DFT results

| Compound | Space group | System | Theory | Remark | Result |
|---|---|---|---|---|---|
| TaNi₂Be (11-20) surface | P6₃/mmc, No. 194 | non-spin-polarized | DFT (PBEsol) | - | surface energy 2.78 J/m² |
| Hf₂Zr₇N₁₀ | R-3m, No. 166 | - | r2SCAN meta-GGA | - | shear modulus 115 GPa; Young's modulus 298 GPa |
| Zn2GaPN4 | P21 | Cu on Ga's site | the study of a defect in HSE06 (with r2SCAN's lattice and size correction) | - | defect's donor level by HSE06, below the conduction-band bottom 3.87 eV; defect's acceptor level by HSE06, above the valence-band top 0.71 eV; defect's deepest level by HSE06, from the nearer band edge 1.26 eV |
| Nb₂N₃ | P-4m2, No. 115 | - | DFT (PBEsol) | - | shear modulus 179 GPa; Young's modulus 455 GPa |
| AlZr3Ti5WO20 | P-1 | - | r2SCAN meta-GGA | - | calculated band gap 0.88 eV |
| CdSc₄Hf(AsO₄)₆ (010) surface | Imm2, No. 44 | - | r2SCAN meta-GGA | - | surface energy 0.66 J/m² |
| half-Heusler LuPtSb (100) surface | F-43m, No. 216 | - | r2SCAN meta-GGA | - | work function 3.83 eV |
| Mg₃CdTe₄ | P-43m, No. 215 | Sb at the Te position | the study of a defect (r2SCAN+rVV10, along one configuration coordinate) | - | room-temperature width of the acceptor's emission band 0.34 eV; defect's Huang-Rhys factor 15.6 |
| MgZrRh₂ | Fm-3m, No. 225 | - | r2SCAN meta-GGA | - | shear modulus 71 GPa; Young's modulus 185 GPa |
| EuMg₁₁Si₁₂O₃₆ | Pmm2, No. 25 | - | r2SCAN meta-GGA | - | bulk modulus 216 GPa |
| Bi₁₂AuTa₃O₂₈ (100) surface | P1, No. 1 | - | r2SCAN meta-GGA | perhaps lowered by a distortion | surface energy 0.60 J/m² |
| TaSeCl | Pmn2₁, No. 31 | - | vdW-DF-cx | - | net magnetic moment 0.00 μB per atom |
| BAsO₄ | C222₁, No. 20 | - | r2SCAN meta-GGA | - | formation energy -1.81 eV per atom |
| NaZr₃O₂N₂ | P6₃/mmc, No. 194 | - | r2SCAN meta-GGA | - | shear modulus 103 GPa; Young's modulus 254 GPa |
| Mo₂SbS₂ | P2₁/m, No. 11 | - | r2SCAN meta-GGA | - | formation energy -0.61 eV per atom |
| Gd₂GeO₅ | P2₁/c, No. 14 | - | r2SCAN meta-GGA | the magnetic order is undecided | largest atomic moment 6.86 μB; magnetisation 0.00 T; lead of parallel spins over the best other order -2 meV per magnetic atom |